With PBE, we obtain for YLuO3 (space group P3m1) a theoretical band gap of 4.26 eV.